Y5Ru2O12 in C2/m was studied in r²SCAN, where its phonon free energy at 50 K equals 65 meV atom⁻¹, its phonon free energy at 100 K equals 64 meV atom⁻¹, its phonon free energy at 200 K equals 56 meV atom⁻¹, its phonon free energy at 298 K equals 40 meV atom⁻¹, its phonon free energy at 600 K equals -44 meV atom⁻¹ and its phonon free energy at 1000 K equals -211 meV atom⁻¹.
Sr3Ga2N4 in Pnna (at 600 K) was studied in r²SCAN, where its heat-carrier mean free path (median) equals 9.3 nm, its thermal-conductivity-weighted median phonon group velocity equals 2.5 km s⁻¹ and its median τ of heat-carrying phonons equals 3.2 ps.